Computed values

1. Ni2Al3 in P-3m1, freestanding nanowire (growth direction [2-1-10], diameter 0.46 nm), periodic Al3Ni2 cell of 5 atoms, current parallel to the wire, at 300 K: PBEsol on rescaled r2SCAN geometries (remark: not checked against measurements) ballistic electrical conductance for a chemical potential shift of -0.2 eV 2.96 G₀, ballistic electrical conductance for a chemical potential shift of -0.1 eV 3.00 G₀, ballistic electrical conductance for a chemical potential shift of +0.1 eV 3.01 G₀, ballistic electrical conductance for a chemical potential shift of +0.2 eV 3.30 G₀
2. a free-standing (010) film of 6 cation layers cut from polar orthorhombic (Pmn21) HfO2, indexed on a 3.4 × 5.1 × 3.8 Å cell, with 1 H2O taken up on each face per 26 Å² cell: HSE06 on r2SCAN+rVV10 geometries (remark: not checked against measurements) E_rel w.r.t. monoclinic P21/c bulk and H2O(g) at 0 K 243.0 meV per cation, ΔE_bulk of the parent phase relative to the m-phase (P21/c) 135.6 meV per cation
3. β-Si3N4(0001) surface with 6.0 NH2 and 6.0 NH groups per nm², N atom (in Cl3H5HfN3Ti; bonded to 2 H, Ti and Hf) of the adsorbed product of the step Hf-N-H* + TiCl4 → Hf-N-TiCl3* + HCl (earlier: HfCl4 binds at N-H and loses Cl as HCl, then NH3 replaces the grafted group's Cl with NH2, releasing HCl (three times)), adsorbate coverage of 0.67 per nm²: HSE06 ΔSCF on r2SCAN+rVV10 geometries (remark: not checked against measurements; the product may have lower forms) XPS chemical shift of N 1s vs. N bonded to 3 H in NH3(g) -3.92 eV
4. a-Zr2Al2O7, reaction Zr-O + HCl → Zr-Cl + H-O of one molecule with one Zr-O bond, at a representative 2.32 Å Zr–O bond, with the attacked Zr coordinated by 8 O, and the leaving O by 2 Al and 2 Zr at 95°, 97° and 107° to that bond: r2SCAN on r2SCAN+rVV10 geometries (remark: the same calculation in r2SCAN+rVV10 missed its lab check on reaction energies; a learned potential made the glass; other bonds change too; the search is unsure in glasses with a metal; the molecule falls apart with no barrier; the attacked bond doesn't fully break) energy of the product minus that of the free molecule plus the empty glass 2.28 eV
5. non-crystalline In–Ga–Zn oxide with [In]:[Ga]:[Zn] = 2:1:2, O atom (bonded to 2 In, 1 Ga and 1 Zn; 3.69 Å from the defect) at interstitial H (charge +1; as a hydroxyl; nearest metals Zn at 2.5 Å, Zn at 2.6 Å, In at 2.8 Å, In at 2.8 Å and In at 3.2 Å): LAK on r2SCAN geometries (remark: such values missed their lab check; a learned potential made the glass; includes a lasting rearrangement of the glass; the sign means little, as η is near 1) ¹⁷O QCC (C_Q) 2.00 MHz
6. Ca-Mo co-doped Pbcn HfO2 (3.12 cat.% Ca, 3.12 cat.% Mo), zero external stress, random alloy modelled by one Hf30CaMoO64 SQS: r2SCAN+rVV10 O effective coordination number 2.8, d_mean(O), bond length 2.069 Å
7. Ag/Hf(0001) (single adatom, B step, triangular microfacet): transition-state theory on r2SCAN+rVV10 with PBEsol's prefactor (remark: this method missed its lab check on barriers; the slab's magnetism may be an artefact) hop frequency per pathway along the bottom of the step at 25 °C 780000 s⁻¹, hop frequency per pathway along the bottom of the step at 100 °C 1.3e+07 s⁻¹, hop frequency per pathway along the bottom of the step at 250 °C 3.4e+08 s⁻¹, hop frequency per pathway along the bottom of the step at 400 °C 2.1e+09 s⁻¹
8. dissociation of adsorbed SiH4 into SiH3* and H* on Si-terminated WSi2(112) (tetragonal phase) bearing 4.8 CH3 per nm², A = 1.24 nm²: optB88-vdW//rev-vdW-DF2 (remark: not checked against measurements) ΔE_r (each adsorbed species calculated separately) -0.14 eV
9. amorphous Ga-Zn oxide (Ga:Zn = 1:2), Zn atom (bonded to 4 O; 2.66 Å from the defect) at interstitial H (charge -1; as a hydroxyl; nearest metals Zn at 2.3 Å, Zn at 2.4 Å, Zn at 2.4 Å, Zn at 2.7 Å and Ga at 2.9 Å): HSE06 on r2SCAN geometries (remark: such values missed their lab check; a learned potential made the glass; it may ionize in a larger cell; metals trap two of the electrons, and in HSE06 such forms are almost never as stable as charge +1; includes a lasting rearrangement of the glass) ⁶⁷Zn quadrupole coupling C_Q (eQV_zz/h) -7.2 MHz
10. Nb2N (diniobium nitride) in P-31m, V_Nb–C complex, carbon with 5 Nb and 2 N in its coordination shell: PBEsol on rescaled r2SCAN geometries (remark: not checked against measurements; the lowest interstitial has a host atom off its site, which may take a high barrier to reach; in the undisturbed crystal it would dissolve less, bind to vacancies more strongly and perhaps move faster; a site further from the vacancy may bind it more) binding energy of interstitial carbon to the vacancy excluding ZPE (positive for attraction) -0.08 eV, vacancy trap binding energy for the carbon interstitial (attraction positive, r2SCAN ZPVE included) -0.07 eV
11. Si in Fd-3m, interstitial Mo at the perfect 60° dislocation, Burgers vector 1/2⟨110⟩, line along ⟨110⟩, glide plane (111), core structure: glide set, with a 5/7 ring and its core atoms paired along the line, one defect per 15.4 Å of line: HSE06 on r2SCAN geometries (remark: the same calculation in r2SCAN missed its lab check) dislocation binding energy for a Fermi level 0.23 eV above the valence band maximum, positive if attractive 0.51 eV, dislocation binding energy for a Fermi level 0.73 eV above the valence band maximum, positive if attractive 0.37 eV
12. the reaction Hf(MeCp)2(NH3)* → Hf(MeCp)2* + NH3* on Hf/N-terminated HfN(100): rev-vdW-DF2 (remark: this method puts whole depositions too far uphill) ΔE_r (each adsorbed species calculated separately) -1.10 eV
13. Si out-diffusion at the Rh(111) surface, silicon at 1.8 atoms/nm², subsurface-to-surface, from the lowest-energy site 2.15–4.3 Å deep to the lowest-energy surface site: r2SCAN+rVV10 on rescaled rev-vdW-DF2 geometries (remark: not checked against measurements; the slab may have a lower magnetic state; metastable, as a structure with a displaced host atom lies lower; the saddle leads to a state with a displaced host atom; not the effective barrier, as the route passes a lower minimum that would trap the atom) saddle-point energy relative to the initial site, ZPE not included 0.29 eV
14. m-Hf0.5Zr0.5O2 (001) slab in vacuum (P21/c, 6 cation layers), Hf and Zr in alternate planes, 2×1 cell, bare, doped with 1 La for Hf and 1 interstitial H per 53 Å² cell, dopants in the outermost cation layer at the face with the lower vacuum level before doping: PBEsol on r2SCAN+rVV10 geometries (remark: not checked against measurements) E_sol (from H2O and hexagonal La2O3, releasing m-HfO2) -2.206 eV per La, doping-induced shift in the vacuum-level offset (high-E_vac side minus low-E_vac side, as assigned before doping) 0.53 eV
15. PtAl in P213, unsupported (100) film with a thickness of 1.22 nm, made, 10 atomic layers thick, Al/Pt termination on both sides, each cut 0.92 Å above the adjacent Al/Pt layer, ordered F adsorption on the top side at a coverage of 4.2 atoms/nm²: PBEsol on rescaled r2SCAN geometries (remark: this method missed its lab check on elements' work functions) mean work function φ (upper and lower surfaces) 5.60 eV
16. CF2 on fluorinated α-Al2O3(0001) (5.1 terminal and 5.1 bridging F per nm²), associative (non-dissociative) adsorption at 0.73 nm⁻²: RPBE-D3//r2SCAN+rVV10 (remark: not checked against measurements) electronic adsorption energy ΔE_ads, exothermic negative -0.80 eV